DFT results

Calculations on tetragonal HfZr2NbO8 in I-4, No. 82 (-3% uniaxial strain along [001], other dimensions held) with PBE yield an average nearest-neighbour interatomic distance of 2.043 Å, a distance from niobium to the closest atom in its first coordination shell of 1.989 Å and a longest Nb–neighbour distance in the first coordination sphere of 1.989 Å. With PBE, we obtain for a sheet of Si2AsP (+2% biaxial strain in its plane) an average nearest-neighbour interatomic distance of 2.330 Å, a distance between the outermost atomic planes of 4.710 Å, a distance from silicon to the closest atom in its first coordination shell of 2.281 Å and a longest Si–neighbour distance in the first coordination sphere of 2.453 Å. With PBE, we obtain for a two-dimensional crystal of SnMoTe4 an average nearest-neighbour interatomic distance of 2.825 Å, a distance between the outermost atomic planes of 4.619 Å, a lattice parameter along the a axis of 3.632 Å, a cell length b of 6.371 Å and a mean distance between the tin site and the 8 closest atoms of 3.069 Å. With PBEsol, we obtain for tetragonal ordered Sn0.5Ge0.5 in I-4m2, No. 119 (+2% uniaxial strain along [110], other dimensions held) an average nearest-neighbour interatomic distance of 2.862 Å, a distance from germanium to the closest atom in its first coordination shell of 2.862 Å and a longest Ge–neighbour distance in the first coordination sphere of 3.020 Å. With PBE, we obtain for PbSnO3 in Amm2 (+2.25% biaxial strain in the (010) plane, other dimensions held) an average nearest-neighbour interatomic distance of 2.136 Å, a distance from lead to the closest atom in its first coordination shell of 2.388 Å and a longest Pb–neighbour distance in the first coordination sphere of 2.672 Å. Calculations on hexagonal Al2SbF in P-6m2, No. 187 (on the lattice of Ga2SbF) with rev-vdW-DF2 yield an average nearest-neighbour interatomic distance of 2.426 Å and a mean first-shell distance ⟨R⟩ for the Al site of 2.484 Å. With r²SCAN, we obtain for rhombohedral TaW2N3 in R32, No. 155 (on the lattice of TaNb2N3) an average nearest-neighbour interatomic distance of 2.227 Å and a mean distance between the tungsten site and the 6 closest atoms of 2.231 Å. With PBEsol, we obtain for tetragonal Pd2B in I4/mcm, No. 140 (on the lattice of Ni2B) an average nearest-neighbour interatomic distance of 2.108 Å and a mean distance between the palladium site and the 15 closest atoms of 2.442 Å.